Calculated properties

At the DFT-r2SCAN level, CuAl2-type dimolybdenum boride shows an a-axis length of 5.544 Å, a length of lattice vector c of 4.757 Å, a density of 9.209 g cm⁻³, a mean nearest-neighbor separation of 2.377 Å, a shortest Mo–neighbor distance in the first coordination shell of 2.377 Å and a maximum first-shell Mo–neighbour separation r<sub>max</sub> of 3.033 Å. Experimentally, it has a = 5.543, c = 4.735 Å (CuAl2 type) and a density of 9.26 g/cm³ (tetragonal).

At the SCAN level, Hf<sub>2</sub>CSe MAX phase ((0001)-plane biaxial strain: +1.6%) shows a V/N of 15.9 A^3/atom.